Task: estimate the DFT-PBEsol result for SnSi4C5 in P3m1 (-0.75% biaxial strain in the (0001) plane).
Answer: mean electron mass 0.33 electron masses

Q: What does DFT-PBE give for Cu3Co in Cmmm?
A: The density of states within about 0.2 eV of the Fermi level is 0.643 states/eV per atom, the mean Fermi velocity is 4.130 10⁵ m/s, the spin polarisation near the Fermi level is -46.50 % and the largest spin moment on one atom is 1.501 μB.